Computed values

Crystal; Symmetry; Method; Energy to lift an f electron into the empty bands, in the Hubbard-I limit [eV]
tetragonal Cd6Nd; P4/mmm, tetragonal; GGA-PBEsol; 4.8